Calculated properties

monoclinic zirconium(IV) oxide (space group P2₁/c), Al replacing Zr, charge +1, spin 1, about C1 symmetry, nucleus: Zr with 7 O at 2.03 to 2.28 Å, 2.28 Å from the atom with the most spin by r2SCAN on HSE06 geometries (remark: a lower, rearranged state exists; the isotropic part lacks core polarization; in a test radical the isotropic part was over 25% off the all-electron value) -> ⁹¹Zr dipolar hyperfine term T (A∥ = a_iso + 2T) 0.55 MHz